DFT results

Calculations on the (100) surface of ZrO2 in P4_2/nmc, #137 (thickness t = 10.8 Å) with HSE06@PBE yield an IP of 6.95 eV.
With DFT (LDA), we obtain for a sheet of BiMoN3 in P4mm (1 layer) (remark: doubtful) a CBM depth below vacuum of 8.36 eV.
With DFT-PBEsol, we obtain for the (11-20) surface of BiLiO3 in R-3c, #167 (thickness t = 8.1 Å) a surface energy γ of 1.17 J m⁻².
With PBE+D3(BJ), we obtain for a sheet of SnSSe in P2/m (3 layers) a cleavage energy E_cl of 0.35 J m⁻².
With HSE06@PBE, we obtain for Lu2GeSiO7 in Cm, #8 a computed band gap E_g of 6.19 eV.
Calculations on the (100) surface of Zn2NCl in Pna2_1, #33 (thickness t = 9.1 Å) with DFT-PBEsol yield an IP of 5.77 eV.
With DFT (r2SCAN), we obtain for the (100) surface of Ga2LiNaTe4 in I-4, #82 (thickness t = 16.9 Å) an IP of 5.55 eV.
With DFT-PBEsol, we obtain for the (100) surface of GeTiO4 in Cmmm (9.6 Å film) a CBM depth below vacuum of 6.38 eV.